formula & space group & theory & result \\
\hline
Pd15Zn4Sb & P4/mmm & DFT-r2SCAN & density of states at the Fermi level with spin-orbit coupling 0.86 per eV per atom \\
MgInF3 & C2/m & r2SCAN+rVV10 & shear modulus μ 14.1 GPa; Young's modulus of elasticity 35.6 GPa; Poisson's ratio σ 0.26; crystal density 4.12 g/cm³; B 20.3 GPa; A^U 3.1 \\